Computed values

PBE predicts that tetragonal Cl5NiTl3 (I4/mcm) has a calculated band gap of 0.24 eV.